gaseous Ru(cyclo[CH2CHCHCHCHCH])(cymene), cymene: p-cymene
functional: ωB97M-V//ωB97X-D3(BJ)
ground-state spin multiplicity: 2

gaseous MoO2(OMe)⁻, anion of: methoxodioxomolybdenum
functional: ωB97M-V//ωB97X-D3(BJ)
spin multiplicity of the ground state: 1

gaseous RhF5⁺, cation of: rhodium pentafluoride
functional: ωB97M-V//ωB97X-D3(BJ)
spin multiplicity of the ground state: 4

gaseous AlMe(SMe)⁺, cation of: (methanethiolato)(methyl)aluminium
functional: ωB97M-V//ωB97X-D3(BJ)
spin multiplicity of the ground state: 1